Computed values

Formula & Space group & Method & Result \\
\hline
LiMnI$_{3}$ & P6$_{3}$22 & r2SCAN+U+rVV10 & density 4.87 g/cm³; energy above competing phases 56 meV/atom \\
LaTiNbO6 & C2 & DFT-r2SCAN & density 5.27 g/cm³; energy above competing phases 14 meV/atom; cohesive energy 6.95 eV/atom \\